Compound & Space group & System & Method & Result \\
\hline
Rb9NaCu2O6 & C2/m, monoclinic & - & r²SCAN+rVV10 & formation energy -1.14 eV/atom \\
ZnBeAlPN4 & Pc, monoclinic & - & DD-r²SCANH with spin-orbit coupling & energy by which the lowest direct gap exceeds the band gap with the DD-r2SCANH functional 0.31 eV \\
Ag8Ga7MoTe4S12 & P1, triclinic & - & DFT (r2SCAN) & atomic volume 23.6 A^3/atom \\
CdZnSeS & P3m1, trigonal & - & DFT (r2SCAN) & G 22 GPa; Young's modulus E 58 GPa \\
Mn11GaGe11O33(BO3) & P1, triclinic & - & r²SCANh & atomic volume 11.5 A^3/atom \\
Bi2O2(SO3) & P1 & - & r²SCAN+rVV10 & ρ_calc 7.82 g/cm^3; energy above the convex hull of competing phases 106 meV/atom; cohesive energy 4.18 eV/atom \\
LiPtSb2 & P-3m1 & (10-13) surface & DFT (r2SCAN) & work function φ 3.95 eV \\
TaIr5Zn2 & I4/mmm, tetragonal & - & DFT (PBEsol) & formation energy -0.42 eV/atom \\
LiSr3AlSb2Se2 & P21/c, monoclinic & neutral Se vacancy, Se-rich & r²SCAN+rVV10 & energy of formation 5.22 eV \\
CuZn2GaTe4 & Pc, monoclinic & - & hybrid DFT (HSE06) & calculated VBM–CBM gap 1.57 eV \\
Na2CdOsN4 & I-42m & - & DFT (r2SCAN) & calculated VBM–CBM gap 0.74 eV \\
Sr2YAlO5 & Imma & (001) surface & DFT (r2SCAN) & γ_surf 1.08 J/m^2 \\
Ni2GaSn & P21, monoclinic & - & r²SCAN+rVV10 & atomic volume 13.9 A^3/atom \\
K8Sr8Sn8HCl38F & P1, triclinic & neutral Sn vacancy & r²SCAN+rVV10 & vacancy-induced Δμ_tot 0.00 μB \\
Y2Pd & I4/mmm, tetragonal & no spin & DFT (r2SCAN) & atomic volume 26.0 A^3/atom \\
CuMg(OH)4 & P-1, triclinic & - & r²SCAN+U+rVV10 & formation energy -1.43 eV/atom \\
KNd12Co12Si12 & Cmmm & - & r²SCAN+rVV10 & atomic volume 21.3 A^3/atom \\
Rh3Se8 & R-3, rhombohedral & - & DFT (r2SCAN) & G 54 GPa; Young's modulus E 135 GPa \\
pseudowollastonite-type strontium metasilicate & - & H at an interstitial site & derived from the study of a defect (r²SCAN, against HSE06's band edges), and from the study of self-trapping (r²SCAN, with the carrier's self-interaction removed) & energy change on substituting a proton for a hole -1.19 eV \\
CsRbMo3Tc3Sb3Se3 & P21/m, monoclinic & - & r²SCAN+rVV10 & net spin moment 0.00 μB per atom \\
CoRh2Zn & Fm-3m, cubic & - & DFT (r2SCAN) & G 79 GPa; Young's modulus E 210 GPa \\
Ag6Re2O8TeS & P21, monoclinic & - & DFT (r2SCAN) & formation energy -0.93 eV/atom \\
Rb2ZnSiH6 & R-3m & - & DFT (r2SCAN) & calculated minimum direct band gap 3.92 eV \\
NaNi2Al2SbSi2O12 & P-1, triclinic & - & r²SCAN+U & atomic volume 11.7 A^3/atom \\
(CO2)(TeF6) & P-1, triclinic & - & DD-r²SCANH with spin-orbit coupling & energy by which the lowest direct gap exceeds the band gap with the DD-r2SCANH functional 0.09 eV \\
ScNb3O6 & P63/mcm, hexagonal & - & hybrid DFT (HSE06) & calculated minimum direct band gap 1.64 eV \\
LaBi14TcO8Se16 & P4mm, tetragonal & - & r²SCAN+rVV10 & calculated VBM–CBM gap 0.80 eV \\
Sc2InB3 & R-3m, rhombohedral & - & DFT (r2SCAN) & formation energy -0.63 eV/atom \\
boron oxyfluoride & Pca21, orthorhombic & - & DFT (r2SCAN) & net spin moment 0.00 μB per atom \\
TaMo (110) surface & Pm-3m, cubic & - & DFT (r2SCAN) & work function φ 4.67 eV \\
gadolinium monoxide & P63/mmc, hexagonal & - & r²SCAN+rVV10 & G 93 GPa; Young's modulus E 230 GPa \\
K4PtSn5Ge4 & I4mm, tetragonal & - & r²SCAN+rVV10 & formation energy -0.18 eV/atom \\